DFT results

Cu6CrO8Br in Fm-3m
functional: r2SCAN+U
formation enthalpy: -1.0 eV per atom

Sc2WO6 in P42/mnm
functional: HSE
formation enthalpy: -3.0 eV per atom

Bi2NiO6 in P42/mnm
functional: HSE
formation enthalpy: -0.9 eV per atom

Mg2InAsN4 in Pmn21
functional: HSE
formation enthalpy: -0.4 eV per atom

SnGeO4 in P2/c
functional: r2SCAN+rVV10
formation enthalpy: -1.9 eV per atom

Hf3TiN4 in R-3m
functional: r²SCAN
formation enthalpy: -1.9 eV per atom

Ta2Te2Se in P21/m
functional: r²SCAN
formation enthalpy: -0.5 eV per atom

Sc3Te4 in R3m
functional: vdW-DF3-opt2
formation enthalpy: -1.2 eV per atom